Calculated properties

We ran HSE06-D3(BJ)//r²SCAN+rVV10 with a ωB97M-V cluster correction on the etch step (*N)2(*NH)SiCl + H2O(g) → (*N)2SiCl(OH)···*NH2 (H2O adding across the Si-N back bond (to *NH)) on β-Si3N4(0001) surface with 6.0 Cl atoms and 6.0 NH groups per nm² (1.50 nm² cell) (remark: not checked against measurements) and found that its E_ads of the reactant (negative if bound) is -0.15 eV. We ran HSE06-D3(BJ)//r²SCAN+rVV10 with a CCSD(T) cluster correction on the reaction O-Ga(NMe2)2* + NH3 → O-Ga(NH2)(NMe2)* + HNMe2 (co-reactant's ligand exchange; following O-H* + Ga(NMe2)3 → O-Ga(NMe2)2* + HNMe2; the grafted Ga is bonded to one O and one OH of the surface) on (101) surface of α-cristobalite SiO2 with 4.9 Q³ silanols per nm² (1.63 nm² cell) (remark: not checked against measurements; includes a rearrangement of the surface) and found that its E_ads before reaction (negative = bound) is -0.85 eV. We ran rev-vdW-DF2//r²SCAN+rVV10 on the etch step Br2(g) → Br (on a further Ge) + Br (on a further Ge), with the surface's Ge-Ge and Ge-Ge parted, and Ge-F formed, and Ge-F parted (the first reaction of Br2 near the Ge-Ge back bond of (*Ge)GeF3; once the site has reacted with 2 F2) on Ge(111) whose top-layer Ge atoms each carry one F (1.25 nm² cell) (remark: not checked against measurements; an adsorbed atom starts beneath the surface) and found that its reactant adsorption energy before reaction (negative means binding) is -0.24 eV and its reaction energy relative to the separated reactants is -0.81 eV. We ran rev-vdW-DF2//r²SCAN+rVV10 on the ligand transfer O* + BF3 → O-BF2* + F*, which hands F to a top Al atom (originally bonded to 3 O) on clean α-Al2O3(0001) (1.37 nm² cell) (remark: not checked against measurements) and found that its reactant adsorption energy before reaction (negative means binding) is -1.55 eV.